Computed values

Formula & System & Theory & Remark & Result \\
\hline
organosilicate glass (SiCOH) with one methyl group to each Si (modelled as Si22C22O33H66) & reaction Si-O + HBr → Si-Br + H-O of one molecule with one Si-O bond, at one 1.64 Å bond picked for a low transition state, with the attacked Si bonded to O at 1.61, O at 1.64, O at 1.64 and C at 1.84 Å, and the leaving O to 2 Si at an angle of 127° to the bond & PBE0-D3(BJ) on r²SCAN+rVV10 geometries & the glass is a bond-switching model & computed gamma-point energy gap of the simulation cell before exposure to the molecule 7.60 eV; computed zone-centre energy gap of the cell before the neighbouring molecule reacts 7.72 eV; computed Γ-point band gap of the cell at the transition state 6.94 eV; computed supercell band gap at Γ in the product state 7.67 eV \\
borophosphosilicate glass with three B and two P to 14 Si (modelled as Si28B6P4O75) & reaction B-O + H2 → B-H + H-O of one molecule with one B-O bond, at one 1.35 Å bond picked as typical, with the attacked B bonded to 3 O, and the leaving O to 1 B and 1 Si at an angle of 149° to the bond & PBE0-D3(BJ) on r²SCAN+rVV10 geometries & the glass is a bond-switching model & computed gamma-point energy gap of the simulation cell before exposure to the molecule 7.73 eV; computed zone-centre energy gap of the cell before the neighbouring molecule reacts 7.82 eV \\
a-SiCN:H (39 at.% H, Si$_{36}$N$_{22}$C$_{28}$H$_{54}$) & reaction Si-N + H2O → Si-OH + H-N of one molecule with one Si-N bond, at one 1.77 Å bond picked as typical, with the attacked Si bonded to 1 N and 3 C, and the leaving N to 3 Si at angles of 113° and 119° to the bond & PBE0-D3(BJ) on r²SCAN+rVV10 geometries & the glass is a bond-switching model & computed gamma-point energy gap of the simulation cell before exposure to the molecule 5.49 eV; computed zone-centre energy gap of the cell before the neighbouring molecule reacts 5.49 eV; computed Γ-point band gap of the cell at the transition state 5.47 eV; computed supercell band gap at Γ in the product state 5.53 eV \\
InGaZnO$_4$ in the amorphous state & reaction Ga-O + HF → Ga-F + H-O of one molecule with one Ga-O bond, at one 1.84 Å bond picked for a low transition state, with the attacked Ga bonded to 4 O, and the leaving O to 3 Ga at angles of 114° and 152° to the bond & PBE0-D3(BJ) on r²SCAN+rVV10 geometries & a learned potential made the glass & computed gamma-point energy gap of the simulation cell before exposure to the molecule 3.34 eV \\
Y$_2$Si$_2$O$_7$ in the amorphous state & reaction Y-O + H2O → Y-OH + H-O of one molecule with one Y-O bond, at one 2.19 Å bond picked as typical, with the attacked Y bonded to 7 O, and the leaving O to 1 Si and 2 Y at angles of 108° and 141° to the bond & PBE0-D3(BJ) on r²SCAN+rVV10 geometries & a learned potential made the glass; the attacked bond doesn't fully break & computed Γ-point band gap of the cell at the transition state 6.62 eV; computed supercell band gap at Γ in the product state 6.65 eV \\
MgAl$_2$O$_4$ in the amorphous state & reaction Mg-O + H2O → Mg-OH + H-O of one molecule with one Mg-O bond, at one 2.05 Å bond picked as typical, with the attacked Mg bonded to 5 O, and the leaving O to 3 Al and 1 Mg at angles of 96°, 111° and 114° to the bond & r²SCAN+rVV10 & a learned potential made the glass; the attacked bond doesn't fully break & computed Γ-point band gap of the cell at the transition state 4.28 eV; computed supercell band gap at Γ in the product state 4.27 eV \\
TiO$_2$ in the amorphous state & reaction Ti-O + H2 → Ti-H + H-O of one molecule with one Ti-O bond, at one 2.22 Å bond picked as typical, with the attacked Ti bonded to 6 O, and the leaving O to 4 Ti at angles of 101°, 109° and 141° to the bond & PBE0-D3(BJ) on r²SCAN+rVV10 geometries & a learned potential made the glass & computed gamma-point energy gap of the simulation cell before exposure to the molecule 4.97 eV; computed zone-centre energy gap of the cell before the neighbouring molecule reacts 4.95 eV \\
a-SiOCN (11 at.% H, Si$_{40}$O$_{40}$N$_{18}$C$_{10}$H$_{14}$ supercell) & reaction Si-N + HF → Si-F + H-N of one molecule with one Si-N bond, at one 1.73 Å bond picked for a low transition state, with the attacked Si bonded to 3 O and 1 N, and the leaving N to 1 H and 2 Si at angles of 116° and 116° to the bond & PBE0-D3(BJ) on r²SCAN+rVV10 geometries & the glass is a bond-switching model & computed gamma-point energy gap of the simulation cell before exposure to the molecule 6.04 eV; computed zone-centre energy gap of the cell before the neighbouring molecule reacts 6.07 eV; computed supercell band gap at Γ in the product state 6.20 eV \\
Al$_2$O$_3$ in the amorphous state & reaction Al-O + H2 → Al-H + H-O of one molecule with one Al-O bond, at one 1.78 Å bond picked as typical, with the attacked Al bonded to 5 O, and the leaving O to 3 Al at angles of 129° and 136° to the bond & PBE0-D3(BJ) on r²SCAN+rVV10 geometries & a learned potential made the glass; the attacked bond doesn't fully break; a higher saddle may lie on the way & computed Γ-point band gap of the cell at the transition state 5.15 eV \\
Zr$_2$Al$_2$O$_7$ in the amorphous state & reaction Zr-O + H2O → Zr-OH + H-O of one molecule with one Zr-O bond, at one 1.97 Å bond picked for a low product, with the attacked Zr bonded to 6 O, and the leaving O to 3 Zr at angles of 104° and 146° to the bond & PBE0-D3(BJ) on r²SCAN+rVV10 geometries & a learned potential made the glass; the molecule splits at another bond first; the attacked bond doesn't fully break & computed supercell band gap at Γ in the product state 6.23 eV \\
amorphous SiO$_2$ with one OH group per six Si atoms (Si$_{36}$O$_{75}$H$_6$ model) & reaction Si-O + HF → Si-F + H-O of one molecule with one Si-O bond, at one 1.62 Å bond picked as typical, with the attacked Si bonded to 4 O, and the leaving O to 2 Si at an angle of 131° to the bond & PBE0-D3(BJ) on r²SCAN+rVV10 geometries & the glass is a bond-switching model & computed gamma-point energy gap of the simulation cell before exposure to the molecule 8.18 eV; computed zone-centre energy gap of the cell before the neighbouring molecule reacts 8.23 eV \\
a-SiBCN (8 at.% H, Si$_{28}$B$_{24}$N$_{54}$C$_8$H$_{10}$ supercell) & reaction B-N + H2 → B-H + H-N of one molecule with one B-N bond, at one 1.4 Å bond picked as typical, with the attacked B bonded to 2 N and 1 C, and the leaving N to 1 H, 1 B and 1 Si at angles of 120° and 123° to the bond & PBE0-D3(BJ) on r²SCAN+rVV10 geometries & the glass is a bond-switching model; this glass's gap and easiest reactions may be those of defects & computed gamma-point energy gap of the simulation cell before exposure to the molecule 4.09 eV; computed zone-centre energy gap of the cell before the neighbouring molecule reacts 4.08 eV \\
amorphous sp²-bonded BN & reaction B-N + H2 → B-H + H-N of one molecule with one B-N bond, at one 1.48 Å bond picked for a low transition state, with the attacked B bonded to 3 N, and the leaving N to 3 B at angles of 102° and 143° to the bond & PBE0-D3(BJ) on r²SCAN+rVV10 geometries & the glass is a bond-switching model & computed gamma-point energy gap of the simulation cell before exposure to the molecule 4.21 eV; computed zone-centre energy gap of the cell before the neighbouring molecule reacts 4.21 eV; computed supercell band gap at Γ in the product state 4.29 eV \\
HfO$_2$ in the amorphous state & reaction Hf-O + HCl → Hf-Cl + H-O of one molecule with one Hf-O bond, at one 2.12 Å bond picked as typical, with the attacked Hf bonded to 6 O, and the leaving O to 4 Hf at angles of 89°, 102° and 137° to the bond & PBE0-D3(BJ) on r²SCAN+rVV10 geometries & a learned potential made the glass; the molecule falls apart with no barrier & computed supercell band gap at Γ in the product state 5.94 eV \\
Si$_{32}$C$_{16}$O$_{48}$H$_{32}$ model of organosilicate glass (SiCOH) in which one bridge in four is CH$_2$ & reaction Si-O + HF → Si-F + H-O of one molecule with one Si-O bond, at one 1.62 Å bond picked as typical, with the attacked Si bonded to 4 O, and the leaving O to 2 Si at an angle of 144° to the bond & PBE0-D3(BJ) on r²SCAN+rVV10 geometries & the glass is a bond-switching model & computed gamma-point energy gap of the simulation cell before exposure to the molecule 7.01 eV; computed zone-centre energy gap of the cell before the neighbouring molecule reacts 7.05 eV; computed Γ-point band gap of the cell at the transition state 6.93 eV; computed supercell band gap at Γ in the product state 7.03 eV \\
F-doped silicon oxide (SiOF) with 7 at.% F (amorphous Si$_{36}$F$_8$O$_{68}$ model) & reaction Si-F + H2 → Si-H + HF of one molecule with one Si-F bond, at one 1.59 Å bond picked as typical, with the attacked Si bonded to 1 F and 3 O, and the leaving F to 1 Si & r²SCAN+rVV10 & the glass is a bond-switching model & computed gamma-point energy gap of the simulation cell before exposure to the molecule 6.45 eV; computed zone-centre energy gap of the cell before the neighbouring molecule reacts 6.49 eV; computed Γ-point band gap of the cell at the transition state 6.42 eV; computed supercell band gap at Γ in the product state 6.45 eV \\
amorphous Si2N2O & reaction Si-O + H2 → Si-H + H-O of one molecule with one Si-O bond, at one 1.64 Å bond picked as typical, with the attacked Si bonded to 1 O and 3 N, and the leaving O to 2 Si at an angle of 157° to the bond & r²SCAN+rVV10 & a learned potential made the glass & computed gamma-point energy gap of the simulation cell before exposure to the molecule 4.11 eV; computed zone-centre energy gap of the cell before the neighbouring molecule reacts 4.14 eV; computed Γ-point band gap of the cell at the transition state 4.25 eV; computed supercell band gap at Γ in the product state 4.21 eV \\
Al$_2$SiO$_5$ in the amorphous state & reaction Si-O + HF → Si-F + H-O of one molecule with one Si-O bond, at one 1.58 Å bond picked for a low transition state, with the attacked Si bonded to 4 O, and the leaving O to 1 Si and 1 Al at an angle of 142° to the bond & PBE0-D3(BJ) on r²SCAN+rVV10 geometries & a learned potential made the glass & computed gamma-point energy gap of the simulation cell before exposure to the molecule 6.47 eV; computed zone-centre energy gap of the cell before the neighbouring molecule reacts 6.51 eV \\
SiOₓ glass (x = 1.5, simulated as Si$_{44}$O$_{66}$) & reaction Si-O + H2O → Si-OH + H-O of one molecule with one Si-O bond, at one 1.63 Å bond picked for a low product, with the attacked Si bonded to 4 O, and the leaving O to 2 Si at an angle of 153° to the bond & PBE0-D3(BJ) on r²SCAN+rVV10 geometries & the glass is a bond-switching model & computed gamma-point energy gap of the simulation cell before exposure to the molecule 4.65 eV; computed zone-centre energy gap of the cell before the neighbouring molecule reacts 4.62 eV; computed Γ-point band gap of the cell at the transition state 4.61 eV; computed supercell band gap at Γ in the product state 4.63 eV \\
organosilicate glass (SiCOH) with one methyl group to three Si (modelled as Si30C10O55H30) & reaction Si-O + NH3 → Si-NH2 + H-O of one molecule with one Si-O bond, at one 1.63 Å bond picked for a low product, with the attacked Si bonded to 3 O and 1 C, and the leaving O to 2 Si at an angle of 151° to the bond & PBE0-D3(BJ) on r²SCAN+rVV10 geometries & the glass is a bond-switching model & computed gamma-point energy gap of the simulation cell before exposure to the molecule 8.00 eV; computed zone-centre energy gap of the cell before the neighbouring molecule reacts 6.79 eV; computed Γ-point band gap of the cell at the transition state 6.94 eV; computed supercell band gap at Γ in the product state 7.10 eV \\
hydrogenated amorphous silicon-carbon alloy (a-SiC:H) with 42 at.% H (model composition Si$_{40}$C$_{44}$H$_{60}$) & reaction Si-Si + H2O → Si-OH + H-Si of one molecule with one Si-Si bond, at one 2.31 Å bond picked as typical, with the attacked Si bonded to 1 H, 2 C and 1 Si, and the leaving Si to 2 C and 2 Si at angles of 103°, 113° and 114° to the bond & r²SCAN+rVV10 & the glass is a bond-switching model & computed gamma-point energy gap of the simulation cell before exposure to the molecule 2.84 eV; computed zone-centre energy gap of the cell before the neighbouring molecule reacts 2.81 eV; computed Γ-point band gap of the cell at the transition state 2.86 eV; computed supercell band gap at Γ in the product state 2.81 eV \\
Hf$_2$Si$_2$O$_5$N$_2$ in the amorphous state & reaction Hf-O + HF → Hf-F + H-O of one molecule with one Hf-O bond, at one 2.23 Å bond picked as typical, with the attacked Hf bonded to 3 O and 2 N, and the leaving O to 1 Si and 2 Hf at angles of 117° and 129° to the bond & PBE0-D3(BJ) on r²SCAN+rVV10 geometries & a learned potential made the glass & computed gamma-point energy gap of the simulation cell before exposure to the molecule 4.85 eV \\
SnO$_2$ in the amorphous state & reaction Sn-O + HF → Sn-F + H-O of one molecule with one Sn-O bond, at one 2.05 Å bond picked for a low transition state, with the attacked Sn bonded to 5 O, and the leaving O to 3 Sn at angles of 106° and 126° to the bond & PBE0-D3(BJ) on r²SCAN+rVV10 geometries & a learned potential made the glass; the molecule falls apart with no barrier; the attacked bond doesn't fully break & computed supercell band gap at Γ in the product state 3.14 eV \\
amorphous Si$_{44}$N$_{62}$H$_{26}$ (a model of SiN:H at 20 at.% H concentration) & reaction Si-N + H2S → Si-SH + H-N of one molecule with one Si-N bond, at one 1.75 Å bond picked as typical, with the attacked Si bonded to 4 N, and the leaving N to 3 Si at angles of 112° and 124° to the bond & PBE0-D3(BJ) on r²SCAN+rVV10 geometries & the glass is a bond-switching model; the attacked bond doesn't fully break & computed Γ-point band gap of the cell at the transition state 4.78 eV; computed supercell band gap at Γ in the product state 4.48 eV \\